Simulation summary

With PBEsol on r2SCAN geometries, we obtain for Sn at the Hf position (SnHf) in B2 Hf1 (No. 191) (rich limits set by the pure elements or spontaneous vacancies, ignoring other compounds) (remark: not checked against measurements; may not be converged with the cell's size) a solution energy of Sn under Hf-rich conditions, relative to bulk Sn of 7.06 eV and a solution energy of Sn under B-rich conditions, relative to bulk Sn of 3.83 eV.